Simulation summary

When NiRhPdAl (F-43m) is calculated with r2SCAN, the average QTAIM atomic volume of Ni is 10.7 Å³, the average QTAIM atomic volume of Rh is 18.5 Å³, the average QTAIM atomic volume of Pd is 17.6 Å³ and the average QTAIM atomic volume of Al is 5.7 Å³.
When TlV$_{3}$S$_{5}$ (No. 12) is calculated with HSE06, the calculated smallest direct gap is 1.11 eV.
We ran r2SCAN+rVV10 on Ag$_{2}$CdGeTe$_{2}$Se$_{2}$ (No. 5) and found that its electron band mass is 0.09 m₀.
When Rb$_{2}$SrCdP$_{2}$ (No. 26) is calculated with HSE06, the calculated smallest direct gap is 1.26 eV and the calculated energy gap including spin-orbit interaction is 1.24 eV.
When Ce$_{2}$Mo$_{2}$C$_{3}$ (No. 12) is calculated with r2SCAN, the real relative permittivity (n² − k²) at 633 nm is 2.6 and the absorptive part ε$_{2}$ of the complex permittivity for 633 nm light is 17.
When PtH2Cl6 (C2/c) is calculated with r2SCAN+rVV10, the average QTAIM atomic volume of Pt is 14.3 Å³, the average QTAIM atomic volume of H is 4.1 Å³ and the average QTAIM atomic volume of Cl is 28.8 Å³.
When HfFeGe (No. 129) is calculated with r2SCAN, the formation enthalpy is -0.55 eV atom⁻¹.
When TaNi$_{2}$Ir (No. 63) is calculated with r2SCAN, the unscreened Drude plasma frequency ħω_p is 2.14 eV, the lowest unscreened intraband plasma energy over electric-field directions is 1.83 eV, the energy of the lowest plasmon mode is 16.71 eV, the solar absorptance at zero transmittance is 39 %, the visible light transmittance of a 10 nm film is 12 % and the width of the photon-energy range with hyperbolic dispersion is 0.00 eV.